DFT results

Al(CH3)2Cl adsorbed on Al-terminated Ni2Al3(10-11)
functional: r²SCAN+rVV10//rev-vdW-DF2
remark: the same calculation in rev-vdW-DF2 missed its lab check on binding energies
adsorption Gibbs free energy ΔG_ads(T, p) at T = 200 °C and p = 10 Pa, harmonic approximation: -0.46 eV
adsorption Gibbs free energy ΔG_ads(T, p) at T = 300 °C and p = 10 Pa, harmonic approximation: -0.19 eV
adsorption Gibbs free energy ΔG_ads(T, p) at T = 400 °C and p = 10 Pa, harmonic approximation: 0.09 eV

CH3NCH2* on Al/Ru-terminated RuAl(110)
functional: rev-vdW-DF2
remark: this method missed its lab check on binding energies
adsorption Gibbs free energy ΔG_ads(T, p) at T = 200 °C and p = 10 Pa, harmonic approximation: -0.59 eV
adsorption Gibbs free energy ΔG_ads(T, p) at T = 300 °C and p = 10 Pa, harmonic approximation: -0.31 eV
adsorption Gibbs free energy ΔG_ads(T, p) at T = 400 °C and p = 10 Pa, harmonic approximation: -0.03 eV

Al(hfac)Cl2 adsorbed on Al/Cu-terminated θ-CuAl2(101), hfac: hexafluoroacetylacetonate
functional: rev-vdW-DF2
remark: this method missed its lab check on binding energies; the surface itself rearranges
adsorption Gibbs free energy ΔG_ads(T, p) at T = 200 °C and p = 10 Pa, harmonic approximation: -0.22 eV
adsorption Gibbs free energy ΔG_ads(T, p) at T = 300 °C and p = 10 Pa, harmonic approximation: 0.08 eV
adsorption Gibbs free energy ΔG_ads(T, p) at T = 400 °C and p = 10 Pa, harmonic approximation: 0.37 eV

CH3 adsorbed on Al-terminated NiAl(100)
functional: rev-vdW-DF2
remark: this method missed its lab check on binding energies
adsorption Gibbs free energy ΔG_ads(T, p) at T = 200 °C and p = 10 Pa, harmonic approximation: -1.54 eV
adsorption Gibbs free energy ΔG_ads(T, p) at T = 300 °C and p = 10 Pa, harmonic approximation: -1.32 eV
adsorption Gibbs free energy ΔG_ads(T, p) at T = 400 °C and p = 10 Pa, harmonic approximation: -1.10 eV

SiBr2 bound to the Si-terminated (210) face of HfSi (unit cell with b < c < a)
functional: RPBE//rev-vdW-DF2
remark: the same calculation in rev-vdW-DF2 missed its lab check on binding energies; some starts fell apart, so it may be short-lived
adsorption Gibbs free energy ΔG_ads(T, p) at T = 200 °C and p = 10 Pa, harmonic approximation: -0.54 eV
adsorption Gibbs free energy ΔG_ads(T, p) at T = 300 °C and p = 10 Pa, harmonic approximation: -0.29 eV
adsorption Gibbs free energy ΔG_ads(T, p) at T = 400 °C and p = 10 Pa, harmonic approximation: -0.03 eV